We ran DFT-PBEsol on a foreign Mo atom on the (110) crystal face of cubic wolfram in #229 (unreconstructed, with the step along [1-11], on the vicinal (5 4 -1) surface with terraces 11.6 Å wide, one Mo per 8.2 Å of step, with Mo in place of a top-layer W atom at the step's foot) and found that its height above the unrelaxed step edge is -2.19 Å, its offset from the unrelaxed step edge towards the lower terrace is 1.32 Å and its shortest Mo-W distance is 2.67 Å.